B3PW91 predicts that C₁₄H₁₄I₆Sn (#9) (at 3 GPa) has a calculated bandgap of 1.2 eV. PBEsol predicts that Al5PSb4 (R3m) (+1.5% biaxial strain in the (0001) plane) has an average volume per atom of 28 Å^3/atom. PBEsol predicts that Pb₄CdS₅ (#139) (-1% uniaxial strain along [100]) has a hole eff. mass (directional harmonic avg.) of 0.197 m_e, a total energy per atom referenced to zero strain of 0.519 meV atom⁻¹ and a σ (uniaxial, tension positive) of -0.629 GPa. r2SCAN gives CrC (chromium monocarbide) (#225) (-1% biaxial strain in the (001) plane) (remark: doubtful) a spin polarisation of the electronic states near the Fermi level of 71.21 %, a maximum site-projected spin moment of 2.170 μB, a total energy per atom referenced to zero strain of 2.279 meV atom⁻¹ and a mean in-plane stress σ_∥ (positive = tensile) of -4.085 GPa. optB88-vdW predicts that In₂Al₃N₂Sb₃ (#8) (remark: doubtful: it includes the strain energy of another functional's geometry) has a ΔE_f of -0.3 eV per atom. PBEsol gives Ti2Au2AlIn (P-4m2) a G_Hill of 52.64 GPa, an E_Hill of 138.5 GPa, a c11 of 203.8 GPa, a c12 of 71.87 GPa and a c13 of 99.07 GPa. revM11 predicts that CsSnBr3 (P4/mbm) (on the lattice of CsPbBr3) has a calculated bandgap of 5.9 eV. MS2 gives Pt₂WS₄Se₂ (#156) a reflectivity R(λ = 589 nm) of 37.11 %, a refractive index at 589 nm of 3.420, an extinction coefficient k at 589 nm of 1.489, a refractive index at 193 nm of 2.201 and an extinction coefficient k at 193 nm of 1.736. PBEsol+SOC predicts that Mn4FePtPd4 (P4mm) (remark: not the ground state) has a net magnetic moment μ of 2.1 μB per atom. r2SCAN+D3(BJ) predicts that Mo₃VS₇Se (#8) (-1% uniaxial strain along [001]) has a first-shell Se bond distance (max.) of 2.516 Å and a mean transverse strain ε_trans of 0.189 %. r2SCAN predicts that BiMoBaO₆ (#149) (on the lattice of BaMoSbO6) has a DOS near E_F (about ±0.2 eV) of 0.309 states/eV per atom. PBEsol predicts that TiSiGe (#43) (+2% uniaxial strain along [100]) (remark: doubtful) has a total energy per atom referenced to zero strain of 3.927 meV atom⁻¹.